Formula	Space group	System	Method	Result
hexagonal Ba2CuAgSb2	P-6m2	uniaxially strained by +1% along [11-20]	PET-MAD-S 1.6 (machine-learned potential)	strain energy 0.802 meV/atom; σ_uniaxial (tensile > 0) 0.805 GPa
monoclinic In4NP2As	Pm	under biaxial strain of -1% in the (100) plane	GFN1-xTB (tight binding)	strain energy 1.849 meV/atom; avg. in-plane stress (+ = tension) -1.164 GPa
orthorhombic indium vanadate	-	under biaxial strain of +1% in the (001) plane	r2SCAN	strain energy 1.539 meV/atom; avg. in-plane stress (+ = tension) 1.817 GPa
orthorhombic MoPd4Ag	Pmmm	under biaxial strain of +1.2% in the (010) plane	EAM (force field)	strain energy 1.225 meV/atom; avg. in-plane stress (+ = tension) 1.037 GPa